[HSE06 hybrid DFT] Mg2Pt4Pd2B, film with its surfaces parallel to the (101) planes, around 9 Å thick, {111} surface in the parent cubic setting, substitutional Hg on the outermost Mg sites: theoretical bandgap = 0.0 eV
[HSE06 hybrid DFT] PdPt3Si8 (space group C2/m): theoretical bandgap = 0.0 eV
[BLYP] Ba6Mg2In (space group Fmmm), (100)-oriented surface, t_film = 12.1 Å: D(E) averaged from about 0.2 eV below to about 0.2 eV above EF = 0.994 states/eV per atom
[HSE12] Ga4NP2As (space group Cm), (010)-oriented surface, t_film = 9.3 Å: theoretical bandgap = 2.1 eV